Simulation summary

hexagonal lanthanum(III) oxide, antimony substitutional on lanthanum, charge state -2, at the O site coordinated by 4 La at 2.37–2.45 Å / r²SCAN (remark: such values missed their lab check, which had only other elements) / ΔE$_B$(La 3d) w.r.t. perfect bulk (initial-state approx., 1 atom, 5.3 Å from defect center): -0.52 eV / ΔE$_B$(La 3d) w.r.t. perfect bulk (initial-state approx., 1 atom, 5.5 Å from defect center): -0.35 eV